First-principles data

Within AMSET without the carriers' screening of phonons (r2SCAN's bands fitted to HSE06's, with spin-orbit coupling), RbGe3As3 in Pnma (temperature: 300, bands: hse06, carriers: holes, doping: 19) is found to have a Seebeck coefficient with 10¹⁹ holes per cm³ at 300 K by AMSET of 380 μV/K, a peak power factor with holes at 300 K by AMSET of 5.3 μW/(cm K²), a peak power factor with holes at 300 K by AMSET along the best axis of 10.3 μW/(cm K²), a ratio of the best axis's peak power factor with holes at 300 K by AMSET to the worst axis's at that doping of 37.3 and a peak figure of merit with holes at 300 K for an assumed lattice of 0.15.
Within AMSET without the carriers' screening of phonons (r2SCAN's bands fitted to HSE06's, with spin-orbit coupling), Cs2PtIr2Te6 in P-31m (temperature: 300, bands: hse06, carriers: holes, doping: 19) is found to have a Seebeck coefficient with 10¹⁹ holes per cm³ at 300 K by AMSET of 331 μV/K, a peak power factor with holes at 300 K by AMSET of 6.3 μW/(cm K²), a peak power factor with holes at 300 K by AMSET along the best axis of 9.4 μW/(cm K²), a ratio of the best axis's peak power factor with holes at 300 K by AMSET to the worst axis's at that doping of 184.8 and a peak figure of merit with holes at 300 K for an assumed lattice of 0.16.
SnPt4Ge3Te4 in R3 (temperature: 300, bands: hse06, carriers: holes, doping: 19) was studied in AMSET without the carriers' screening of phonons (r2SCAN's bands fitted to HSE06's, with spin-orbit coupling), where its Seebeck coefficient with 10¹⁹ holes per cm³ at 300 K by AMSET equals 294 μV/K, its peak power factor with holes at 300 K by AMSET equals 151.2 μW/(cm K²), its peak power factor with holes at 300 K by AMSET along the best axis equals 154.0 μW/(cm K²), its ratio of the best axis's peak power factor with holes at 300 K by AMSET to the worst axis's at that doping equals 1.1 and its peak figure of merit with holes at 300 K for an assumed lattice equals 1.80.
Within AMSET (r2SCAN's bands fitted to HSE06's, with spin-orbit coupling), KSrBiTeO6 in P-1 (temperature: 300, bands: hse06, carriers: holes, doping: 19) is found to have a Seebeck coefficient with 10¹⁹ holes per cm³ at 300 K by AMSET of 222 μV/K.